According to HSE, an O vacancy near where SiO₂ meets the (11-20) face of 4H-SiC (1.7 Å into the amorphous SiO2 from interface 2, at a site bonded to 2 Si) (remark: one site in one model) has a total spin magnetization in charge state 0 of 0.00 μB and a minimum silicon–silicon separation across the vacancy in the 0 charge state of 2.48 Å.
At the HSE level, an O vacancy with added F near the interface of amorphous SiO2 on amorphous InGaZnO4 (model 2) (1.8 Å into the amorphous SiO2 from interface 2) (remark: one site in one model) shows a total spin magnetization in charge state +1 of 0.00 μB, a shortest bond length of the F atom, to Si, charge state +1 of 1.607 Å and an IAO atomic charge of F for the defect in charge state +1 of -0.53 e.